Computed values

Task: estimate the GAM result for the (010) surface of TiSn2 (Fddd) (7.3 Å film).
Answer: vacuum work function 3.9 eV

Task: estimate the r2SCAN result for rhombohedral Ir2PdSn4 (10-11) (R-3m) (3.6 Å film).
Answer: vacuum work function 4.3 eV

Task: estimate the MS0 result for monoclinic FeAuSb4 (010) (P2_1/c) (12.8 Å film) (remark: doubtful).
Answer: vacuum work function 4.2 eV

Q: What does PBEsol give for the (110) surface of Ca2PtPd (Fm-3m) (4.9 Å film)?
A: The vacuum work function is 3.0 eV.

Q: What does HSE06 give for tetragonal LaAu2Zn2 (100) (I4/mmm) (8.2 Å film)?
A: The vacuum work function is 3.6 eV.

Q: What does HSE06 give for rhombohedral Mg4Rh2PtAu (10-10) (R-3m) (3.8 Å film)?
A: The vacuum work function is 3.7 eV.

Task: estimate the SOGGA result for orthorhombic BaIrAs2 (001) (Cmcm) (9.0 Å film).
Answer: vacuum work function 3.3 eV

Q: What does PBEsol give for hexagonal Pd5AgSn3 (11-20) (P6_3/mcm) (7.9 Å film)?
A: The vacuum work function is 4.6 eV.

Q: What does PBEsol give for the (0001) surface of Mg4Cu2Zn (R-3m) (7.0 Å film)?
A: The vacuum work function is 3.4 eV.

Task: estimate the HISS result for the (11-20) surface of HfNbCS (P-6m2) (5.0 Å film).
Answer: vacuum work function 3.6 eV

Task: estimate the PBEsol result for the (10-11) surface of Ti10Sn7 (P-31m) (8.7 Å film).
Answer: vacuum work function 3.9 eV

Task: estimate the rev-vdW-DF2 result for tetragonal Ti4Ru5Ge (101) (P4/mmm) (9.0 Å film).
Answer: vacuum work function 3.8 eV

Task: estimate the r2SCAN result for the (110) surface of Sc3TiIr4 (P4/mmm) (4.4 Å film).
Answer: vacuum work function 3.9 eV

Task: estimate the PBEsol result for the (100) surface of NbMo (P4/nmm) (4.5 Å film).
Answer: vacuum work function 4.4 eV

Task: estimate the LDA result for a (001) film of Pd2Ni (about 12 Å thick ({110} on the underlying cubic axes)).
Answer: vacuum work function 4.9 eV

Q: What does vdW-DF3-opt1 give for tetragonal Ti4Ru5Al (101) (P4/mmm) (11.9 Å film)?
A: The vacuum work function is 3.8 eV.